Formula & Symmetry & Case & Theory & Remark & Result \\
\hline
InNb$_{3}$ & P4/mmm & neutral Nb vacancy (14-fold site), supercell of 32 atoms & r2SCAN meta-GGA & - & average DOS within approximately ±0.4 eV of the Fermi level 0.678 states/eV per atom \\
Mg2AgF5 & Cmcm & O substituting for F (site 3 of 3), 1 in 30 & HSE06 hybrid DFT & - & computed widest band gap in the vicinity of the Fermi level 2.213 eV; computed occupied-unoccupied gap 1.713 eV; total spin moment per cell 1 μB; highest spin moment of any atom 0.459 μB \\
AlGa$_{3}$Au$_{4}$Sr$_{2}$ & P$\bar{4}$m2 & neutral interstitial Ga, pure-element reservoirs, 30-atom supercell & GGA-PBEsol & - & E$_{form}$ 1.32 eV \\
BiLaO$_{3}$ & R$\bar{3}$ & neutral Bi-on-La antisite defect, pure-element reservoirs, 30-atom supercell & PET-OMat-S (machine-learned potential) & - & E$_{form}$ 5.65 eV \\
Ni3Cu4 & C2/m & (100) surface, 5.4 Å film & r2SCAN+rVV10 & - & average DOS within approximately ±0.2 eV of the Fermi level 0.741 states/eV per atom; spin polarization around the Fermi energy -51.70 %; highest spin moment of any atom 0.774 μB \\
GaIn$_{6}$Sb$_{7}$ & C2/m & Hg-on-In substitution (site 1 of 3), 1 out of 18 & BEEF-vdW & - & average DOS within approximately ±0.4 eV of the Fermi level 0.583 states/eV per atom \\
Al$_{2}$Pd$_{4}$TiHf & P$\bar{6}$m2 & Ga-on-Al substitution, 1 out of 8 & HSE06 hybrid DFT & - & substitutional energy 0.31 eV \\
In$_{2}$La$_{6}$C & Fm$\bar{3}$m & neutral In-on-La antisite defect, pure-element reservoirs, 36-atom supercell & HSE06 hybrid DFT & doubtful: it includes the strain energy of another functional's geometry & E$_{form}$ 0.09 eV \\
TiAu8 & I4/mmm & - & GGA-PBEsol & - & average volume per atom 16.9 Å³/atom \\
AgMgCsSe$_{2}$ & C2/m & - & r2SCAN meta-GGA & - & length of lattice vector a 6.407 angstrom; cell parameter along the b axis 14.73 angstrom; cell parameter along the c axis 6.464 angstrom \\
RuCrNbTa & - & (110)-oriented film, approx. thickness 11 Å, V instead of the outermost Cr & HSE06 hybrid DFT & - & total magnetic moment per atom 0.24 Bohr magnetons per atom \\
BiSb$_{2}$Te$_{4}$ & R$\bar{3}$m & free-standing 2D crystal, 2L & BEEF-vdW & doubtful: differences from other cells or methods may come from unequal k-meshes, smearings or other settings & energy of cleavage 0.22 J/m² \\
NbTaC$_{2}$ & R3m & - & r2SCAN-L & - & average DOS within approximately ±0.4 eV of the Fermi level 0.132 states/eV per atom \\
MoWSiGe$_{3}$ & Cm & - & GGA-PBEsol & without LO-TO splitting & highest phonon wavenumber at q = 0 (without LO–TO splitting) 349 cm-1 \\
AlMo$_{2}$W & Fm$\bar{3}$m & Hg-on-Al substitution, 25% Hg-doped & SCAN & - & average DOS within approximately ±0.4 eV of the Fermi level 0.740 states/eV per atom \\
AgCu3Au4Sn4 & C2/m & (010) surface, 13.1 Å film & MACE-MPA-0 (machine-learned potential) & - & surface energy per unit area 0.49 J/m² \\
ZrHfSe$_{4}$I$_{4}$ & P1 & - & DSH & - & computed bandgap energy 2.36 eV \\
Ca$_{4}$S$_{3}$ & R$\bar{3}$m & (10$\bar{1}$1) slab, d$_{slab}$ = 10.2 Å & HSEsol & doubtful & work function Φ 3.78 eV \\
In$_{2}$AgNaTe$_{4}$ & I$\bar{4}$2m & (100) slab, d$_{slab}$ = 12.8 Å & GGA-PBEsol & - & conduction band minimum below the vacuum level 4.22 eV \\
CoMnTiGe & F$\bar{4}$3m & - & rev-vdW-DF2 & doubtful: it includes the strain energy of another functional's geometry & ΔH$_{f}$ -0.48 eV atom⁻¹ \\
Cr4Al & I4/m & (110) surface, 4.5 Å film & GGA-PBEsol & doubtful & surface energy per unit area 3.78 J/m² \\
Mn$_{3}$N$_{2}$ (manganese(II) nitride) & P4/mmm & Y-on-Mn substitution (14-fold site), 1 out of 24 & GGA-PBEsol & - & average DOS within approximately ±0.4 eV of the Fermi level 0.635 states/eV per atom; spin polarization around the Fermi energy -4.23 %; total spin moment per cell 2.537 μB; highest spin moment of any atom 2.690 μB \\
ScTiP & P4/nmm & (101) surface, 13.1 Å film & HSEsol & - & average DOS within approximately ±0.2 eV of the Fermi level 0.647 states/eV per atom \\
MnSr$_{3}$N$_{3}$ & P6$_{3}$/m & P-on-N substitution, 1 out of 12 & WC & - & average DOS within approximately ±0.4 eV of the Fermi level 0.452 states/eV per atom; spin polarization around the Fermi energy 52.59 %; total spin moment per cell 5.295 μB; highest spin moment of any atom 1.612 μB \\
AgPtF$_{4}$ & Fmmm & Cd-on-Ag substitution, 1 out of 4 & MACE-MPA-0 (machine-learned potential) & - & substitutional energy -2.78 eV \\
GaV$_{4}$Ta$_{4}$Ge$_{3}$ & P2/m & - & GGA-PBEsol & - & average volume per atom 14.8 Å³/atom \\
AgNa$_{4}$I$_{5}$ & R$\bar{3}$m & (11$\bar{2}$0) slab, d$_{slab}$ = 8.9 Å & DFT-LDA & - & ionization potential 5.31 eV \\
HfSiO$_{4}$ (hafnium silicate) & I4$_{1}$/amd & Re-on-Hf substitution, 1 out of 8 & HSE06 hybrid DFT & doubtful: it includes the strain energy of another functional's geometry & substitutional energy 9.87 eV \\
Ga$_{3}$Co$_{4}$Ge & P4/mmm & (110) slab, d$_{slab}$ = 8.0 Å & r2SCAN meta-GGA & - & total magnetic moment per atom 0.35 Bohr magnetons per atom \\
Cd2Si2PAs3 & C2 & - & DFT-LDA & - & ΔH$_{f}$ -0.12 eV atom⁻¹ \\
Al$_{5}$CuTi & R3m & Mn-on-Ti substitution, 1 out of 4 & r2SCAN meta-GGA & - & average DOS within approximately ±0.4 eV of the Fermi level 0.495 states/eV per atom; spin polarization around the Fermi energy -9.31 %; total spin moment per cell 0.403 μB; highest spin moment of any atom 3.317 μB \\
Ba3Fe2SnO9 & P4/mmm & - & r2SCAN meta-GGA & - & length of lattice vector a 4.020 angstrom; cell parameter along the c axis 11.97 angstrom \\